Calculated properties

| crystal | system | method | remark | result |
|---|---|---|---|---|
| diamond cubic silicon | Au_Si–Liᵢ pair, charge 0, spin 1, about C3v symmetry, nucleus: Si with 4 Si at 2.33 to 2.36 Å, 3.8 Å from the atom with the most spin, mean of 3 alike | DD-PBE0 on HSE06 geometries | the ground state is unsure; the isotropic part lacks core polarization | ²⁹Si isotropic hyperfine coupling constant -6.94 MHz; ²⁹Si dipolar hyperfine coupling T (A∥ = a_iso + 2T) -1.72 MHz |
| AlN (P63mc) with In on 2.78% of the Al sites (1.3×10²¹ cm⁻³) | periodic array of neutral dopants, at the undoped r2SCAN lattice, no spin-orbit coupling | r2SCAN | not checked against measurements | free carriers per dopant in the host bands 0.00 |
| F at the (112̄3)[11̄00] symmetric tilt grain boundary of hcp Ru | substituting on the most open Ru site, one solute atom per 0.83 nm² | r2SCAN | this method missed its lab check | segregation energy from substitutional solution in bulk ruthenium (negative when the solute is bound) -1.59 eV |
| gas-phase protolysis Ir(CH2CHCHCH2)Cp + HCl → Ir(CH2CHCHCH2)Cl + CpH | - | CCSD(T)//ωB97X-D3(BJ) | the same calculation in ωB97M-V missed its lab check on transition metals' reaction enthalpies | enthalpy change from reactants to products at 298 K 118.4 kJ/mol |